Simulation summary

HSE06-D3(BJ)//r²SCAN+rVV10 gives the ligand transfer F* + TiCl4 → Cl* + TiFCl3, which hands Cl to a top Sc atom (originally bonded to 5 F) on fivefold-coordinated site on ScF3(100) (simulation cell with a 1.62 nm² cross-section parallel to the surface) (remark: r2SCAN+rVV10 missed its lab check on barriers; a higher saddle may lie on the way; a lower path may exist; a more strongly bound state lies off this path) an effective activation energy E_a,eff (largest uphill climb from any state to a later one, desorption included) of 1.50 eV. rev-vdW-DF2//r²SCAN+rVV10 predicts that the ligand transfer F* + AlCl2(CH3) → Cl* + AlFCl(CH3), which hands Cl to a top Ga atom (originally bonded to 3 F and 2 O) on fluorinated β-Ga2O3(010), with 11.6 F per nm² (1.37 nm² cell) (remark: r2SCAN+rVV10 missed its lab check on barriers; a higher saddle may lie on the way; a lower path may exist; a more strongly bound state lies off this path; the surface is metastable, as it has a lower form) has an effective activation energy E_a,eff (largest uphill climb from any state to a later one, desorption included) of 1.59 eV.